First-principles data

[optB88-vdW//rev-vdW-DF2] the reaction NH3* → NH2* + H* on Ir(111) precovered with 1.2 (MeCp) per nm², 1.61 nm² cell (remark: the same calculation in rev-vdW-DF2 missed its lab check on clean surfaces' barriers; the clean surface's cell may differ in width): transition-state destabilisation relative to the clean surface, both energies referenced to the gas (positive = less stable) = 0.14 eV
[optB88-vdW//rev-vdW-DF2] surface-bound NH3 on the mixed Al/Ir-terminated (110) plane of IrAl, 1.02 nm² cell (remark: not checked against measurements): adsorption energy per adsorbate averaged over the adlayer, 1.0 per square nanometre, negative if bound = -0.95 eV, adsorption energy per adsorbate averaged over the adlayer, 2.0 per square nanometre, negative if bound = -0.85 eV, adsorption energy per adsorbate averaged over the adlayer, 2.9 per square nanometre, negative if bound = -0.76 eV, adsorption energy per adsorbate averaged over the adlayer, 3.9 per square nanometre, negative if bound = -0.72 eV, adsorption energy per adsorbate averaged over the adlayer, 4.9 per square nanometre, negative if bound = -0.62 eV, adsorption energy per adsorbate averaged over the adlayer, 5.9 per square nanometre, negative if bound = -0.55 eV
[PBEsol (partly with r²SCAN force constants) + T-matrix and Boltzmann transport] BN (space group F-43m), Ta on B's site, neutral, 2 unpaired electrons, 1e20 defects/cm³ (remark: the same calculation in r2SCAN missed its lab check; leaves out scattering by the defect's spin or reorientation; rough, as a distortion around the defect is nearly unstable; the force constants are rough): lattice thermal conductivity at 300 K with defect scattering from the mass difference only = 324 W/(m·K), lattice thermal conductivity at 300 K with defect scattering from force-constant changes only = 281 W/(m·K)
[PW6B95-D3(BJ)//ωB97X-D3(BJ)] intermediate of the gas-phase ligand exchange TiCpCl3 + BH3 → TiHCpCl2 + BH2Cl, singlet, with both the old and the new bonds (remark: not checked against measurements): enthalpy relative to the separated reactants at 298 K = -62.4 kJ/mol
[r²SCAN with HSE06 band edges + a hydrogenic model with r²SCAN's band mass] rutile SnO2 (space group P42/mnm), interstitial Cu (remark: a lower state may be missing; less sure for a partly filled d or f shell; the host's gap may be too narrow): transition level ε(+/0) measured from the VBM = 2.83 eV, transition level ε(+/0) measured down from the CBM = 0.02 eV
[LAK on r²SCAN geometries] a-InGaZnO (In:Ga:Zn = 3:2:1), O atom (bonded to 2 In and 1 Ga; 2.98 Å from the defect) at interstitial H (charge -1; as a hydroxyl; nearest metals Ga at 2.4 Å, In at 2.8 Å, In at 2.9 Å, In at 3.1 Å and Ga at 3.1 Å) (remark: such values missed their lab check; a learned potential made the glass; metals trap two of the electrons, and in HSE06 such forms are almost never as stable as charge +1; includes a lasting rearrangement of the glass): ¹⁷O C_Q = 5.69 MHz
[r2SCAN] amorphous InGaZnO4, O atom (bonded to 2 In, 1 Ga and 1 Zn; 2.99 Å from the defect) at an O vacancy holding two H (charge +2; as one H on metal and a hydroxyl; the missing O was bonded to 3 In and 1 Zn; nearest metals Zn at 1.7 Å, In at 2.2 Å, In at 2.3 Å, In at 2.5 Å and Zn at 3.0 Å) (remark: not checked against measurements; a learned potential made the glass; without the cell's charged background, about 0.2 eV higher per unit of positive charge; with the core hole its sign may differ): ΔEB(O 1s, initial state) with respect to the pristine-film O average = 0.06 eV, change in the atom's initial-state O 1s binding energy on introducing the defect = -0.01 eV
[optB88-vdW//rev-vdW-DF2] Ti(C6H6)2* decomposition to Ti(C6H6)* and C6H6* over the Si-terminated (210) facet of TiSi (lattice parameters ordered b < c < a) (remark: this method puts whole depositions too far uphill): ΔEr (each adsorbed species calculated separately) = -0.79 eV
[r2SCAN] vacant Mo site on the (111) facet of bcc Mo, in a larger cell of 135 sites, ideal cut (remark: not checked against measurements; this ideal face wouldn't be stable in equilibrium; uses lower magnetic states in which it wasn't relaxed): formation energy E_f, bulk reference = 0.47 eV
[transition-state theory on r²SCAN+rVV10] β-Si3N4(0001) with 6.0 OH and 6.0 NH per nm², reaction O-H* + Hf(NMe2)4 → O-Hf(NMe2)3* + HNMe2 (Hf(NMe2)4 = tetrakis(dimethylamido)hafnium) at a full inhibitor layer of bis(dimethylamino)dimethylsilane (bound by SiMe2(NMe2)2 + H* → SiC4H12N* + C2H7N; 2.0 per nm²), 1.50 nm² cell, gas at 10 Pa (remark: not checked against measurements; a higher saddle may lie on the way; from a constrained structure, not a true saddle; the separated products may be too high; the slab has a lower form; with estimated vibrations): log₁₀ of the net reaction rate per surface site (s⁻¹) at 150 °C, side reactions ignored = -22.9, log₁₀ of the net reaction rate per surface site (s⁻¹) at 250 °C, side reactions ignored = -19.1, log₁₀ of the net reaction rate per surface site (s⁻¹) at 350 °C, side reactions ignored = -16.5
[r²SCAN+rVV10] wurtzite GaN with Lu on 8.33% of the cation sites, (0001) film at -1% biaxial strain, one quasi-random Ga44Lu4N48 cell, lowest unconstrained path found for polarization reversal in 48 formula units: volume per cation at the transition state = 23.55 Å^3, axial ratio c/a at the transition state = 1.677, calculated bandgap (at the transition state) = 2.31 eV
[ωB97M-V//PBE0-D3(BJ)] the gas-phase reaction BiH2(NEtMe) → BiH3 + MeN=CHMe (remark: not checked against measurements): reaction enthalpy change, ΔH_rxn (298 K) = 43.3 kJ/mol, ΔGr at 298 K and 1 bar = -2 kJ/mol, ΔGr at 500 K and 1 bar = -34 kJ/mol, ΔGr at 700 K and 1 bar = -65 kJ/mol
[optB88-vdW//r²SCAN+rVV10] hydroxylated monoclinic ZrO2(-111), with 4.5 bridging OH per nm², HfCl4 adsorbed on a full inhibitor layer of acetylacetone (enol) (bound by Hacac + OH* → C5H7O2* + H2O; 3.0 per nm²), 1.33 nm² cell (remark: not checked against measurements; the adsorbed precursor has a lower state, perhaps behind a barrier): molecular adsorption energy, E(surface + molecule) − E(surface) − E(molecule) = -0.50 eV
[PBE0-D3(BJ)//ωB97X-D3(BJ)] ZnH + I channel of gas-phase ZnHI dissociation (remark: not checked against measurements): 0 K bond dissociation energy = 3.40 eV
[r2SCAN] c-In2O3, Ge(In) center, S6-symmetric In site, charge +1: Ge-O bond length (6 nearest O atoms) = 1.96 Å, spring constant along the Ge–O axis for each of the 6 nearest O atoms = 3.5 eV/Å²
[ωB97X-D3(BJ)] reactant complex of the gas-phase oxidative addition Rh(C2H4)(acac) + NH3 → RhH(C2H4)(acac)(NH2), singlet; acac: acetylacetonate: S − S(separated reactants) at 298 K and 1 bar = -151.6 J/(mol K), overall charge on the first reactant's atoms by Hirshfeld (stockholder) partitioning = -0.23 e